Relaxed structures from a DFT study of the reaction GaCH3(g) + H* → GaH(CH3)* (insertion in a surface bond) at a surface Si atom on H-covered Si(111)

They can include metastable forms and reference structures, such as a clean host or a free molecule. Learned potentials proposed many of the starting structures, and made any amorphous part.

A slab (CGaH21Si72), relaxed in r2SCAN+rVV10 with the first 27 atoms held:
95
Lattice="11.5311 0 0 -5.7655 9.9862 0 0 0 30" pbc="T T F"
H 0 0 6
H 3.844 0 6
H 7.687 0 6
H -1.922 3.329 6
H 1.922 3.329 6
H 5.765 3.329 6
H -3.844 6.657 6
H 0 6.657 6
H 3.844 6.657 6
Si 0 0 7.49
Si 3.844 0 7.49
Si 7.687 0 7.49
Si -1.922 3.329 7.49
Si 1.922 3.329 7.49
Si 5.765 3.329 7.49
Si -3.844 6.657 7.49
Si 0 6.657 7.49
Si 3.844 6.657 7.49
Si 0 2.219 8.275
Si 3.844 2.219 8.275
Si 7.687 2.219 8.275
Si -1.922 5.548 8.275
Si 1.922 5.548 8.275
Si 5.766 5.548 8.275
Si -3.844 8.877 8.275
Si 0 8.877 8.275
Si 3.844 8.877 8.275
Si 0 2.222 10.628
Si 3.845 2.218 10.622
Si 7.687 2.219 10.622
Si -1.919 5.546 10.628
Si 1.92 5.546 10.628
Si 5.765 5.541 10.623
Si -3.838 8.881 10.623
Si 0 8.877 10.622
Si 3.839 8.879 10.623
Si 1.925 1.116 11.414
Si 5.767 1.109 11.409
Si 9.608 1.114 11.412
Si 0.002 4.437 11.428
Si 3.84 4.433 11.414
Si 7.691 4.434 11.411
Si -1.917 7.766 11.41
Si 1.918 7.766 11.412
Si 5.767 7.766 11.38
Si 5.771 7.764 13.716
Si 1.927 1.116 13.77
Si 5.768 1.109 13.763
Si 9.608 1.117 13.765
Si -0.002 4.44 13.791
Si 3.841 4.431 13.77
Si 7.693 4.433 13.763
Si -1.915 7.765 13.763
Si 1.915 7.765 13.765
Si 3.855 6.662 14.506
Si 7.683 6.66 14.515
Si 1.924 9.985 14.55
Si 5.767 9.974 14.506
Si -1.923 3.329 14.585
Si 1.92 3.33 14.592
Si 5.769 3.327 14.551
Si -0.001 6.659 14.585
Si -1.918 9.984 14.551
Si 3.869 6.661 16.841
Si 5.776 9.962 16.841
Si 5.775 3.33 16.903
Si -3.832 6.651 16.852
Si -1.918 9.978 16.903
Si 1.93 9.981 16.901
Si -1.922 3.337 16.953
Si 1.934 3.322 16.972
Si -0.007 6.654 16.953
Si 5.779 5.558 17.635
Si -3.845 8.861 17.635
Si 3.862 8.866 17.631
Si -0.011 2.176 17.667
Si 3.87 2.204 17.684
Si 7.687 2.209 17.678
Si -1.94 5.558 17.712
Si 1.953 5.579 17.668
Si 0.008 8.882 17.678
H 0.014 1.883 19.146
H 5.768 5.583 19.131
H 2.219 5.706 19.147
H -3.872 8.858 19.132
H 3.888 8.851 19.127
H 3.904 2.185 19.179
H 7.669 2.199 19.174
H -2.139 5.673 19.184
H 0.008 8.904 19.174
Ga 0.529 4.127 19.716
H 1.872 2.326 21.071
C 1.761 3.41 21.142
H 2.75 3.866 21.083
H 1.331 3.647 22.119

A slab (CGaH21Si72), relaxed in r2SCAN+rVV10 with the first 27 atoms held:
95
Lattice="11.5311 0 0 -5.7655 9.9862 0 0 0 30" pbc="T T F"
H 0 0 6
H 3.844 0 6
H 7.687 0 6
H -1.922 3.329 6
H 1.922 3.329 6
H 5.765 3.329 6
H -3.844 6.657 6
H 0 6.657 6
H 3.844 6.657 6
Si 0 0 7.49
Si 3.844 0 7.49
Si 7.687 0 7.49
Si -1.922 3.329 7.49
Si 1.922 3.329 7.49
Si 5.765 3.329 7.49
Si -3.844 6.657 7.49
Si 0 6.657 7.49
Si 3.844 6.657 7.49
Si 0 2.219 8.275
Si 3.844 2.219 8.275
Si 7.687 2.219 8.275
Si -1.922 5.548 8.275
Si 1.922 5.548 8.275
Si 5.766 5.548 8.275
Si -3.844 8.877 8.275
Si 0 8.877 8.275
Si 3.844 8.877 8.275
Si 0 2.22 10.624
Si 3.844 2.218 10.624
Si 7.688 2.219 10.624
Si -1.921 5.547 10.624
Si 1.922 5.548 10.625
Si 5.766 5.546 10.624
Si -3.842 8.874 10.623
Si 0.001 8.876 10.624
Si 3.844 8.876 10.625
Si 1.922 1.108 11.405
Si 5.767 1.109 11.41
Si 9.61 1.109 11.411
Si 0.001 4.439 11.412
Si 3.845 4.437 11.41
Si 7.689 4.437 11.411
Si -1.92 7.765 11.411
Si 1.922 7.766 11.412
Si 5.767 7.766 11.407
Si 1.922 1.105 13.755
Si 5.768 1.108 13.763
Si 9.61 1.109 13.765
Si 0.001 4.438 13.766
Si 3.846 4.436 13.762
Si 7.69 4.436 13.764
Si -1.919 7.764 13.765
Si 1.923 7.767 13.766
Si 5.769 7.765 13.759
Si 3.844 -0.001 14.543
Si 1.924 3.322 14.539
Si 5.768 3.326 14.55
Si -3.841 6.656 14.548
Si 3.848 6.657 14.545
Si -5.764 9.983 14.546
Si -1.919 3.327 14.554
Si 0.003 6.656 14.559
Si 1.924 9.985 14.555
Si 7.69 -0.001 16.908
Si -1.918 3.326 16.908
Si 1.923 3.311 16.889
Si 5.769 3.326 16.902
Si -3.842 6.658 16.9
Si 0 6.664 16.917
Si 3.855 6.662 16.896
Si -1.922 9.985 16.892
Si 5.765 9.981 16.896
Si 1.934 5.535 17.624
Si 0.003 2.21 17.665
Si 3.847 2.215 17.66
Si 7.69 2.218 17.669
Si -1.922 5.547 17.668
Si 5.77 5.544 17.663
Si -3.842 8.877 17.66
Si -0.002 8.888 17.672
Si 3.846 8.876 17.672
H 1.971 5.51 19.13
H 0.014 2.2 19.159
H 3.839 2.215 19.156
H 7.688 2.22 19.165
H 5.766 5.548 19.159
H -1.936 5.557 19.164
H -3.838 8.878 19.156
H -0.021 8.907 19.165
H 3.858 8.875 19.166
H -0.328 4.239 20.737
Ga 1.118 6.429 21.044
H 1.3 3.794 21.256
C 0.499 4.528 21.393
H 0.145 4.448 22.426
